[TASK on r²SCAN geometries] CdTe (F-43m) with Br on 6.25% of the Te sites (9.0×10²⁰ cm⁻³), periodic array of neutral dopants, at the undoped r2SCAN+rVV10 lattice, no spin-orbit coupling (remark: not checked against measurements): dopant scattering potential for electrons (rms matrix element times cell volume, between states 0.96 Å⁻¹ apart and 1.06 eV from the band edge) = 68 eV Å³
[LAK on r²SCAN geometries] GaP (F-43m) with Te on 1.56% of the P sites (3.9×10²⁰ cm⁻³), periodic array of neutral dopants, at the undoped r2SCAN lattice, no spin-orbit coupling (remark: not checked against measurements): dopant scattering potential for electrons (rms matrix element times cell volume, between states 1.15 Å⁻¹ apart and 0.03 eV from the band edge) = 120 eV Å³